First-principles data

Within DFT-PBEsol, substitutional W on a Ti site at the C54 TiSi<sub>2</sub>(001)/bcc Ta(110) coincidence interface (one solute atom per 1.18 nm², matched at 6:15 surface cells, rotated by 10.7°, Ta strained by 1.6% and 0.2%, with a the shortest axis and c the longest) (remark: not checked against measurements; an idealized interface, with no sites tried inside the Ta) is found to have a segregation energy at the most stable site, relative to a substitutional site in bulk TiSi<sub>2</sub> (negative = favorable segregation) of -0.07 eV.